W2MoVS8 (tungsten molybdenum vanadium sulfide) in Pmm2, #25 (under uniaxial strain of +2% in the [001] direction, other dimensions fixed) was studied in GFN1-xTB (tight binding), where its near-Fermi-level density of states (DOS, window half-width ≈ 0.4 eV) equals 0.446 states/eV per atom, its energy relative to the unstrained structure equals 3.202 meV atom⁻¹ and its uniaxial stress (tension positive) equals 2.956 GPa.
Within r²SCAN+D3(BJ), TaNbSeSTe2 in P3m1 is found to have a near-Fermi-level density of states (DOS, window half-width ≈ 0.4 eV) of 0.695 states/eV per atom.
Within PBEsol, Yb3YNi4Sb4 in P-43m (at 12 GPa) is found to have a near-Fermi-level density of states (DOS, window half-width ≈ 0.4 eV) of 3.219 states/eV per atom, a spin polarization ratio near the Fermi energy of -31.68 % and a maximum site-projected spin moment of 0.315 μB.
Within LAK, Mo6C5 (molybdenum carbide) in C2/m, #12 (+0.8% biaxial strain parallel to (001)) is found to have a near-Fermi-level density of states (DOS, window half-width ≈ 0.4 eV) of 0.580 states/eV per atom, an energy relative to the unstrained structure of 1.361 meV atom⁻¹ and an average in-plane normal stress (+ tensile, − compressive) of 2.324 GPa.
Within rev-vdW-DF2, In6Sb5N in P31m, #157 (-3.6% biaxial strain in (0001), no Poisson relaxation) is found to have a near-Fermi-level density of states (DOS, window half-width ≈ 0.4 eV) of 0.116 states/eV per atom.
Within r²SCAN+rVV10, Pb2SnNb3O9 (lead tin niobium oxide) in P-3m1, #164 is found to have a near-Fermi-level density of states (DOS, window half-width ≈ 0.4 eV) of 0.357 states/eV per atom.
TaNbC2 in P-6 was studied in PBE, where its near-Fermi-level density of states (DOS, window half-width ≈ 0.4 eV) equals 0.526 states/eV per atom.
Within PBEsol, In2B4N3P3 in Cm, #8 (using the Ga2B4N3P3 cell parameters) is found to have a near-Fermi-level density of states (DOS, window half-width ≈ 0.4 eV) of 0.125 states/eV per atom.
VAlAs2I2 in Amm2, #38 (uniaxially strained by +1.5% along [100]) was studied in PBE+D3(BJ), where its near-Fermi-level density of states (DOS, window half-width ≈ 0.4 eV) equals 0.502 states/eV per atom, its maximum site-projected spin moment equals 2.335 μB, its energy relative to the unstrained structure equals 0.732 meV atom⁻¹ and its uniaxial stress (tension positive) equals 0.646 GPa.
Mn2GaAlSn2 in P4mm (spins alternating (001) planes) was studied in PBE, where its near-Fermi-level density of states (DOS, window half-width ≈ 0.4 eV) equals 0.606 states/eV per atom, its maximum site-projected spin moment equals 2.613 μB and its E − EFM (FM-initialized reference) equals 14.83 meV per Mn atom.
Within PBEsol, CoNi4Si10 (cobalt nickel silicide) in R-3m, #166 (at 9 gigapascals) is found to have a near-Fermi-level density of states (DOS, window half-width ≈ 0.4 eV) of 0.204 states/eV per atom.
intermetallic LaPt2Zn in P63/mmc, #194 (using the LaNi2Zn cell parameters) was studied in WC (remark: doubtful: the average over energy may be far from the value at the Fermi level itself, and can even change the other way), where its near-Fermi-level density of states (DOS, window half-width ≈ 0.4 eV) equals 0.418 states/eV per atom.
Within PBE, HfV2C3 (hafnium vanadium carbide) in C2/m, #12 is found to have a near-Fermi-level density of states (DOS, window half-width ≈ 0.4 eV) of 0.469 states/eV per atom.
Si8CGe7 in Amm2, #38 (uniaxially strained by -1% along [100]) was studied in PBE, where its near-Fermi-level density of states (DOS, window half-width ≈ 0.4 eV) equals 0.060 states/eV per atom.
TaW3S4Se4 in P3m1, #156 (-0.8% biaxial strain parallel to (0001)) was studied in LDA, where its near-Fermi-level density of states (DOS, window half-width ≈ 0.4 eV) equals 0.192 states/eV per atom.
Within PBEsol, Fe7Pt8Ni in Cmmm (at 8 GPa) is found to have a near-Fermi-level density of states (DOS, window half-width ≈ 0.4 eV) of 0.885 states/eV per atom, a spin polarization ratio near the Fermi energy of -26.80 % and a maximum site-projected spin moment of 2.842 μB.
Mo2VReS8 in Pmm2 (+2.4% biaxial strain in the (010) plane) was studied in r²SCAN+D3(BJ), where its near-Fermi-level density of states (DOS, window half-width ≈ 0.4 eV) equals 0.353 states/eV per atom, its energy relative to the unstrained structure equals 14.63 meV atom⁻¹ and its average in-plane normal stress (+ tensile, − compressive) equals 5.690 GPa.
Re3MoO12 (rhenium molybdenum oxide) in P4/mmm, #123 was studied in PBE+U, where its near-Fermi-level density of states (DOS, window half-width ≈ 0.4 eV) equals 0.197 states/eV per atom.
CoPdSi4 (cobalt palladium silicide) in R-3m, #166 (uniaxially strained by -1% along [0001]) was studied in rSCAN (remark: doubtful: the average over energy may be far from the value at the Fermi level itself, and can even change the other way), where its near-Fermi-level density of states (DOS, window half-width ≈ 0.4 eV) equals 0.210 states/eV per atom.
Within WC, Pt9Al2Ge (platinum aluminum germanide) in P-3m1, #164 is found to have a near-Fermi-level density of states (DOS, window half-width ≈ 0.4 eV) of 0.469 states/eV per atom.
Cu in Fm-3m was studied in LDA, where its near-Fermi-level density of states (DOS, window half-width ≈ 0.4 eV) equals 0.316 states/eV per atom.
Within r²SCAN+D3(BJ)-ATM, HfTa2Nb2N5 in Amm2 is found to have a near-Fermi-level density of states (DOS, window half-width ≈ 0.4 eV) of 0.342 states/eV per atom.
Mo3ReS8 (molybdenum rhenium sulfide) in Pmm2, #25 was studied in LDA, where its near-Fermi-level density of states (DOS, window half-width ≈ 0.4 eV) equals 0.242 states/eV per atom.
Within rev-vdW-DF2, WMoTa2S8 (tungsten molybdenum tantalum sulfide) in P3m1, #156 (at 3 gigapascals) is found to have a near-Fermi-level density of states (DOS, window half-width ≈ 0.4 eV) of 0.317 states/eV per atom.